First-principles data

W5RhIr6 (Immm) by DFT-r2SCAN -> volume-normalised absorption cross-section of a small spherical particle in water over 400–700 nm 8.5 μm²/μm³, volume-normalised absorption cross-section of a small spherical particle in water over 700–1350 nm 3.1 μm²/μm³